First-principles data

harmonic transition-state theory on r2SCAN+rVV10//rev-vdW-DF2 gives the surface dissociation step AlFI2* + * → AlI2* + F* on Al/Rh-terminated RhAl(110) (remark: the same calculation in rev-vdW-DF2 missed its lab check on barriers; only an estimate, as no saddle converged) a log10 of the reactive sticking coefficient at 300 °C of 0.0.
r2SCAN+rVV10//rev-vdW-DF2 gives the conversion of the adsorbates Al(N(CH3)2)2 and CuCl into the adsorbates Al(N(CH3)2)2Cl and Cu on θ-CuAl2(001) terminated by aluminum (remark: this method puts whole depositions too far uphill; the surface itself rearranges) a surface reaction energy ΔE, each adsorbate in its own cell of -0.81 eV.
r2SCAN+rVV10 predicts that the reaction Si-O + NH3 → Si-NH2 + H-O of one molecule with one Si-O bond in organosilicate glass (SiCOH) with CH2 as a quarter of its bridges (modelled as Si32C16O48H32) (at one 1.62 Å bond picked for a low product, with the attacked Si bonded to 4 O, and the leaving O to 2 Si at an angle of 131° to the bond, in the product) (remark: the glass is a bond-switching model) has a QTAIM charge of the attacked Si center of 3.24 e, a Bader charge on the leaving O atom of -1.48 e, an AIM charge on the nitrogen atom from the reactant molecule of -1.65 e and a transferred-H Bader charge of 0.66 e.
B2GP-PLYP-D3(BJ)//ωB97X-D3(BJ) gives the gas-phase dissociation SiBr(NMe2) → SiBr + NMe2 (remark: not checked against measurements) a dissociation energy at 0 K of 4.00 eV.
HSE06 on r2SCAN geometries predicts that an O atom (bonded to 4 In; 2.97 Å from the defect) at an O vacancy (charge 0; the missing O was bonded to 3 In; nearest metals In at 1.3 Å, In at 2.2 Å, In at 3.0 Å, Zn at 3.3 Å and In at 3.3 Å) in amorphous In-Ga-Zn oxide (In:Ga:Zn = 5:1:6) (remark: such values missed their lab check; a learned potential made the glass; includes a lasting rearrangement of the glass) has an electric quadrupole coupling constant C_Q of the O-17 nucleus of -1.84 MHz.
HSE06 gives Sn_Si in alpha-quartz silicon(IV) oxide (total spin moment of 0 μB in the 0 charge state and 1 μB in the -1 charge state) (remark: the same atoms are lower as another defect; one vibration describes it poorly; such values missed their lab check) a SHR in charge state 0, from the geometry of charge state -1 of 85, an effective harmonic phonon energy of the q = 0 potential energy curve in the 0/-1 configuration coordinate diagram of 21 meV, a SHR in charge state -1, from the geometry of charge state 0 of 49, an effective harmonic phonon energy of the q = -1 potential energy curve in the 0/-1 configuration coordinate diagram of 26 meV and a full width at half maximum of the emission band at 0 K for hole capture at charge -1 of 0.63 eV.
HSE06 predicts that polar orthorhombic (Pca21) HfO2 with Si on 3.12% of the cation sites (stress-free, one quasi-random Hf31SiO64 cell, single domain, axis 1 the long one and 3 along the polarization as counted from fluorite) (remark: not checked against measurements) has a piezoelectric strain constant d33 of -2.1 pm/V, a piezoelectric strain constant d31 of -6.5 pm/V, a piezoelectric strain constant d32 of -1.1 pm/V, a piezoelectric strain constant d15 of -7.8 pm/V, a piezoelectric strain constant d24 of 7.9 pm/V and a d33,f (clamped film, along c) of -3.79 pm/V.
PBE0-D3(BJ)//ωB97X-D3(BJ) predicts that the gas-phase reaction e + FeBr(CO)3 → CO⁺ + FeBr(CO)2 + 2e (remark: not checked against measurements; a ground state's spin is unsure) has a 0 K thermochemical threshold energy of 14.78 eV.
r2SCAN+rVV10 gives the reaction Si-O + NH3 → Si-NH2 + H-O of one molecule with one Si-O bond in non-crystalline SiO2 with 1 mol of OH per 6 mol of Si (simulation cell Si36O75H6) (in the activated complex for reaction at Si in 4-fold O coordination, cleaving a typical 1.61 Å bond to O that links 2 Si at an angle of 134°) (remark: the glass is a bond-switching model) a QTAIM charge of the attacked Si center of 3.23 e, a Bader charge on the leaving O atom of -1.55 e, an AIM charge on the nitrogen atom from the reactant molecule of -1.53 e and a transferred-H Bader charge of 0.55 e.
r2SCAN+rVV10 gives wurtzite AlN with Sb on 33.3% of the cation sites (stress-free, one quasi-random Al32Sb16N48 cell) (remark: this method missed its lab check; the gap is narrow, which makes responses unsure; linear only in small fields; functionals disagree widely) a squared thickness-mode coupling factor k_t² of 1.2 %.
HSE06 on r2SCAN+rVV10 geometries gives 2L InSe in the parallel AbbA BccB structure (under 0.5 GPa of vertical compressive stress, atomic planes lettered upward, capitals mark anions) (remark: not checked against measurements) a ⟨φ⟩_top − ⟨φ⟩_bottom (layer averages of the electrostatic potential at the atoms) of -0.7 mV.
harmonic transition-state theory on rev-vdW-DF2 predicts that the reaction Mo(CH2CHCH2)Cp(CO)* → Mo(CH2CHCH2)(CO)* + (Cp)* on Mo(321) (remark: this method missed its lab check on barriers; the saddle is mainly another motion than the bond's breaking) has a log10(k1/s⁻¹), forward step, T = 200 °C of 10.7, a log10(k1/s⁻¹), forward step, T = 300 °C of 11.0, a log10(k1/s⁻¹), forward step, T = 400 °C of 11.3 and a log10 of the backward rate constant in site⁻¹ s⁻¹ at 300 °C and unit coverages of 4.6.
PBEsol gives monoclinic (P21/c) ZrO2 with Ga on 12.5% of the cation sites and F on 6.25% of the anion sites (stress-free, one quasi-random Zr28Ga4O60F4 cell) (remark: not checked against measurements) a smallest pseudocubic lattice constant of 5.115 Å, an intermediate pseudo-cubic cell parameter of 5.147 Å and a largest pseudocubic lattice parameter of 5.335 Å.
r2SCAN + a Boltzmann size-effect model predicts that LaPd in Cmcm ((001)-oriented single crystal, current in the (001) plane at 90° to [100], completely diffuse boundary scattering at the surfaces) (remark: not checked against measurements; its bulk resistivity comes from a calculation that missed its lab check) has a 295 K resistivity of a square nanowire, 5 nm × 5 nm cross-section of 69.1 μΩ-cm, a 295 K resistivity of a square nanowire, 10 nm × 10 nm cross-section of 48.5 μΩ-cm and a 295 K resistivity of a square nanowire, 20 nm × 20 nm cross-section of 38.8 μΩ-cm.
HSE06 predicts that Na_Ga in GaN (gallium mononitride) (charge 0, spin 1, about Cs symmetry, nucleus: Ga with 4 N at 1.93 to 1.94 Å, 1.94 Å from the atom with the most spin, mean of 2 alike, the lower in isotropic coupling's size of 2 such) has a nuclear quadrupole coupling constant (NQCC) of gallium-69 of 15.4 MHz, an EFG asymmetry (Vxx − Vyy)/Vzz of 0.18, a ∫(ρ↑ − ρ↓) dV over the atom's Voronoi cell of -0.007 electrons, a PAW-sphere s spin population of the atom of -0.006 electrons, a p-orbital spin population in the atom's PAW sphere of -0.012 electrons and an atomic d spin population ρd (PAW sphere) of 0.009 electrons.
r2SCAN+rVV10 predicts that hydroxylated rutile SnO2(110), with 4.7 terminal OH and 4.7 bridging OH per nm², after replacing 4.7 OH per nm² by Cl (1.29 nm² supercell) (remark: sensitive to the slab's thickness) has a Bader charge state (average net charge) of newly added Cl attached to 1 Sn of -0.59 e and a r(Cl-Sn), average bond length for added Cl atoms bonded to 1 Sn of 2.384 Å.
r2SCAN-D4//ωB97X-D3(BJ) predicts that the gas-phase dissociative ionization e⁻ + GaEt → Ga + C2H5⁺ + 2 e⁻ (remark: not checked against measurements) has a 0 K thermochemical threshold energy of 10.49 eV.
r2SCAN+rVV10 gives atomic Cl adsorbed on fluorinated anatase TiO2(001), with 4.7 terminal F per nm² (coverage of 0.78 nm⁻²) (remark: not checked against measurements; distant slab atoms move, so it may depend on the cell's size; the real surface's reconstruction is left out) an adsorption energy E_ads (negative = exothermic) of -0.72 eV and an adsorption energy per half Cl2 molecule consumed, free Cl2 as reference of 0.58 eV.
a collision-limit estimate on ωB97M-V//PBE0-D3(BJ) predicts that the gas-phase reaction Mg(OH)2 → Mg(OH) + OH (remark: not checked against measurements) has an upper-limit estimate of log10(k∞ / s⁻¹) at T = 200 °C of -33.3, an upper-limit estimate of log10(k∞ / s⁻¹) at T = 300 °C of -24.5 and an upper-limit estimate of log10(k∞ / s⁻¹) at T = 400 °C of -18.4.
rev-vdW-DF2 predicts that an ordered monolayer of the amine C4H11N (R-NH2 → RNH2*, R = butyl) on bare (0001)-oriented ruthenium surface (areal density 3.97 nm⁻², 1-molecule supercell) (remark: this kind of calculation missed its lab check) has a d_SAM (top uncoated-surface atom to top adsorbate atom, excl. H) of 5.2 Å.
HSE06//r2SCAN+rVV10 gives the reaction HCl(g) → HCl(surface, split or whole) on otherwise bare amorphous Al2O3 slab carrying 7.2 adsorbed HCl per nm² (1.11 nm² supercell) (remark: not checked against measurements; a rebuilt layer, which a real surface needn't reach; one patch of a glass that a learned potential made) a mean energy of reaction for building up this coverage from zero of -1.09 eV and a mean reaction energy between 5.4 nm⁻² and this coverage of -0.61 eV.
r2SCAN+rVV10 gives polar orthorhombic (Pca21) Hf0.5Zr0.5O2 with Sc on 12.5% of the cation sites and Ta on 12.5% of the cation sites (stress-free, one quasi-random Hf12Zr12Sc4Ta4O64 cell, uniform polarization reversal through the tetragonal structure) an average displacement of the anions with respect to the cations of 0.569 Å and an effective anion charge averaged over the switching path of -1.97 e.
HSE06 predicts that a Pt_Si-H_i pair in Si (elemental silicon) (charge 0, spin 1/2, about Cs symmetry, nucleus: Si with 3 Si at 2.33 to 2.38 Å, 1 H at 2.35 Å and 1 Pt at 2.37 Å, 2.37 Å from the atom with the most spin, mean of 2 alike) (remark: the isotropic part lacks core polarization) has a ²⁹Si A-tensor principal component of least magnitude of -37.5 MHz, an intermediate-magnitude principal value of the ²⁹Si hyperfine tensor of -38.9 MHz and a ²⁹Si HF tensor principal value Aii (largest in magnitude) of -98.6 MHz.
PBEsol on HSE06 geometries gives an O_i-O_i pair in beta-gallium sesquioxide in C2/m (charge +1, spin 1/2, about C1 symmetry, nucleus: O with 3 Ga at 1.84 to 1.94 Å, 2.69 Å from the atom with the most spin) (remark: this charge is never the stable one) a ¹⁷O hyperfine coupling (Axx + Ayy + Azz)/3 of -0.64 MHz, a ¹⁷O anisotropic HFCC A_aniso (A∥ = A_iso + 2A_aniso) of -3.28 MHz, a ¹⁷O CQ of 6.14 MHz and a ∫(ρ↑ − ρ↓) dV over the atom's Voronoi cell of 0.018 electrons.